Simulation summary

r2SCAN gives In5Ni [P4/mmm, #123] a density of 7.764 g cm⁻³, a lattice parameter a of 3.130 angstrom, a lattice constant c of 13.81 angstrom and a mean first-shell distance ⟨R⟩ for the In site of 3.250 angstrom.
PBEsol gives Ga2Al4PNAs4 [Cm, #8] a ΔEf of -0.4 eV atom⁻¹.
PBEsol+DMFT gives AgNiP [I4/mmm, #139] a maximum dynamically screened moment of a d shell in the paramagnetic state of 0.104 μB, a largest instantaneous d-electron local moment of 0.968 μB and a quasiparticle mass enhancement 1/Z of 1.231.
PET-MAD-S 1.6 (machine-learned potential) predicts that Pt5Zn3 [R-3m] has a V/N of 15 Å^3/atom.
LDA gives spinel Ge2SiN4 (under biaxial strain of +3% in the (111) plane) a theoretical energy band gap of 1.2 eV.
PBEsol predicts that ZrSnGe2O8 [Imm2, #44] has an average high-frequency dielectric constant of 4.834 and a long-wavelength index of refraction (isotropic average) of 2.199.
PBEsol gives CuAuSn [I4/mmm, #139] (under biaxial strain of +0.5% in the (001) plane) a mean density of states in a window of roughly ±0.2 eV centred on EF of 0.294 states/eV per atom, an energy relative to the unstrained structure of 0.380 meV atom⁻¹ and a ⟨σ∥⟩ (tension positive) of 0.547 GPa.
HSE06 gives FrCsPb2F6 [Fm-3m, #225] (under biaxial strain of -1.6% in the (111) plane) (remark: without LO-TO splitting) a highest-frequency Γ mode without LO–TO splitting of 421 cm⁻¹.